Calculated properties

Sn8GeSi (I-4) by MACE-MPA-0 (machine-learned potential) => cell volume per atom 32.5 Å³/atom
Sn3S2Se4 (Cm) by PET-OMat-S+D3(BJ) (machine-learned potential) => cell volume per atom 24.8 Å³/atom
Sb2Al2N3P (P3m1) by PBEsol => cell volume per atom 15.1 Å³/atom
cubic antiperovskite SnBa3N by r2SCAN => cell volume per atom 33.9 Å³/atom
H4GeNCl3 (R3) by PBEsol+D3(BJ) => cell volume per atom 16.6 Å³/atom
Zn6CdHgSe8 (P-42m) by PET-OMat-S (machine-learned potential) => cell volume per atom 25.2 Å³/atom
LaSeCl (F-43m) by PBEsol => cell volume per atom 27.7 Å³/atom
Mg2Ge (P-62m) by r2SCAN => cell volume per atom 19.9 Å³/atom
GaNi2Sr2Ge (P4mm) by r²SCAN-L => cell volume per atom 22.4 Å³/atom
HfS2 (R-3m), -0.5% uniaxial strain parallel to [0001] by rev-vdW-DF2 => cell volume per atom 22.6 Å³/atom
Be2Rb2Br5Cl (Cm) by r2SCAN => cell volume per atom 31.2 Å³/atom
B6P2AsSb3 (P3m1) by MS1 => cell volume per atom 15.2 Å³/atom